First-principles data

| Compound | Space group | Case | Functional | Remark | Result |
|---|---|---|---|---|---|
| MgPt2Al | I4/mmm | (100) surface, 8.2 Å film | DFT-HSE06 | doubtful: it includes the strain energy of another functional's geometry | specific surface energy 1.5 J m⁻² |
| Y3AsTe2 | P-3m1, no. 164 | scandium incorporated on the yttrium sublattice (next to 3 As and 3 Te), sublattice concentration 1/12 | SevenNet-l3i5 (machine-learned potential) | - | substitution energy E_sub 0.4 eV |
| Zr5S2 | P-1, no. 2 | neutral zirconium vacancy (3-fold site), 28-atom simulation cell, S-rich chemical potentials | DFT-r2SCAN | - | energy of formation 0.9 eV |
| HfSn4S2Se8 | P3m1, no. 156 | phosphorus incorporated on the sulfur sublattice (site 2 of 2), x_P = 12.5% | DFT-PBEsol | - | net spin magnetization integrated over the cell 0.972 Bohr magnetons; maximum local spin moment 0.464 Bohr magnetons |
| CuSe2Cl | P21/c, no. 14 | - | r2SCAN+D3(BJ)-ATM | - | me* 0.83 m_e |
| indium vanadate | Pnc2, no. 30 | - | DFT-HSE06 | - | calculated maximum gap around the Fermi energy 3.671 eV; calculated HOMO-LUMO energy gap ΔEHL 3.671 eV |
| Fe5B2Si | Fmmm | Ga substituting for Si, 1 in 4 | DFT-HSE06 | - | density of states N(E) averaged over approximately EF ± 0.4 eV 0.277 states/eV per atom; spin polarization near the Fermi level -35.15 %; net spin magnetization integrated over the cell 49.2 Bohr magnetons; maximum local spin moment 2.806 Bohr magnetons |
| Ba4Zn3CdO4S4 | Cm | - | BLYP | doubtful | harmonic mean of the directional hole effective masses 2.683 m_e |